1. amorphous HfO2 with 6.7 F per nm², reaction F* + MoO2Cl2 → MoO2FCl2* (bound by one of its O in the place of that F), 1.19 nm² cell: r2SCAN+rVV10 (remark: one patch of a glass that a learned potential made; the slab has a lower form) q_Bader of the reacting Hf atom at the transition state 2.80 e, q_Bader of the reacting F atom at the transition state -0.70 e, q_Bader of the reacting Mo atom at the transition state 2.62 e, q_Bader of the reacting O atom at the transition state -0.99 e